formula & symmetry & system & functional & remark & principal ²⁹Si hyperfine value (smallest in size) [MHz] & principal ²⁹Si hyperfine value (middle in size) [MHz] & principal ²⁹Si hyperfine value (largest in size) [MHz] \\
\hline
diamond cubic Si & - & chromium–aluminum defect pair (Cr$_{\mathrm{i}}$–Al$_{\mathrm{Si}}$), charge +1, spin 2, about Cs symmetry, nucleus: Si with 3 Si at 2.34 to 2.39 Å, 1 Al at 2.47 Å and 1 Cr at 2.75 Å, 2.75 Å from the atom with the most spin & HSE06 hybrid DFT & the isotropic part lacks core polarization & -1.52 & -1.76 & -7.85 \\
4H-SiC & P6$_3$mc & vacancy–phosphorus defect pair (V$_{\mathrm{Si}}$–P$_{\mathrm{Si}}$), 4H polytype, charge 0, spin 3/2, on the hexagonal site of Si and the quasi-cubic site of Si, about Cs symmetry, nucleus: Si with 4 C at 1.83 to 1.91 Å, 1.83 Å from the atom with the most spin & HSE06 hybrid DFT & the isotropic part lacks core polarization & 9.73 & 10.1 & 10.5 \\
low quartz (SiO$_2$) & - & carbon dopant on a silicon site (C$_{\mathrm{Si}}$), charge -1, spin 1/2, about C1 symmetry, nucleus: Si with 4 O at 1.60 to 1.63 Å, 2.9 Å from the atom with the most spin & HSE06 hybrid DFT & this charge is never the stable one; the isotropic part lacks core polarization & -56.3 & -56.4 & -68.4 \\
β-Si$_3$N$_4$ & - & oxygen–magnesium defect pair (O$_{\mathrm{N}}$–Mg$_{\mathrm{Si}}$), charge 0, spin 1/2, on the N site with 3 Si at a mean 1.74 Å, about C1 symmetry, nucleus: Si with 4 N at 1.73 to 1.74 Å, 3.34 Å from the atom with the most spin & HSE06 hybrid DFT & the isotropic part lacks core polarization & 3.01 & 4.40 & 4.54 \\
Si2N2O & Cmc21 & vacancy of O next to a vacancy of Si, charge -1, spin 1/2, about C1 symmetry, nucleus: Si with 3 N at 1.63 to 1.78 Å and 1 O at 1.67 Å, 4.45 Å from the atom with the most spin & HSE06 hybrid DFT & the isotropic part lacks core polarization & -7.68 & -7.79 & -11.3 \\